DFT results

| Formula | Case | Theory | Remark | Result |
|---|---|---|---|---|
| reaction in water with HF and Mo(O)2(OH)(NHMo(O)2(OH)) as reactants and Mo(O)2(OH)(NH2) and Mo(O)2F(OH) as products | 1 M undissociated species in pure water, implicit solvent only | ωB97M-V/C-PCM//B3LYP-D4 | checked against only a few measurements | Gibbs free energy of reaction at 25 °C -75.8 kJ mol⁻¹ |
| the reaction CH3CCHC(CH3)O* → CH3CCHCCH3* + O* on Al-terminated Ni2Al3(10-11) | - | optB88-vdW//rev-vdW-DF2 | the same calculation in rev-vdW-DF2 missed its lab check | E_TS − E_IS, with the adsorbed reactant as initial state 0.24 eV |